Calculated properties

| compound | system | functional | remark | net Pt growth per cycle (200 °C) [atoms/nm²] | net Si growth per cycle (200 °C) [atoms/nm²] |
|---|---|---|---|---|---|
| thermal ALD of PtSi on Si-terminated PtSi(011) (axes b < a < c) from Pt(CH3)3Cp, then Si2Cl6, then H2 | doses: 10 Pa for 2 s then 100 Pa for 10 s then 100 Pa for 10 s, with 5 s purges | a mean-field microkinetic model on r2SCAN+rVV10//rev-vdW-DF2 (worse than guessing on published processes) | this model missed its lab check; the model has no sink for the precursor's carbon, so any that stays limits growth; saturation is unsure, as dense layers rebuild the surface; no growth of PtSi; that may be false, as this functional puts deposition too far uphill | 0.00 | 0.00 |